Simulation summary

Formula & Space group & Method & Hole conductivity effective mass (directional harmonic mean) [m₀] \\
\hline
GaAlAs2 & P3m1 & DFT-PBE & 0.144 \\